When CsPrTa2O7 in P4/mmm is calculated with r2SCAN, the volume is 15.7 A^3/atom. When RaSnO3 in R-3m, #166 is calculated with HSE06, the calculated minimum direct energy gap is 3.75 eV. We ran phonons alone in r²SCAN, at 300 K on Sc4TiN5 in I4/mmm and found that its r2SCAN electron mean free path at 300 K, including any spin-orbit correction is 10.5 nm and its phonon-limited electrical resistivity at 300 K (r2SCAN, including any spin-orbit correction) is 30.69 micro-ohm cm. We ran Boltzmann equation in the hybrid HSE06 on alpha-NdB3O6 and found that its wave-like tunneling fraction of κL at 300 K from the Boltzmann transport equation with HSE06 is 8.69 %, its κph anisotropy ratio (max/min, 300 K, HSE06-BTE) is 3.18, its smallest eigenvalue of κ_lat (HSE06, phonon BTE, T = 300 K) is 2.77 W/m·K, its mean relative phonon linewidth at 300 K (BTE, HSE06) is 1.82 % and its HSE06 lattice thermal conductivity κ_lat at 300 K, averaged over x, y and z is 4.89 W/m·K.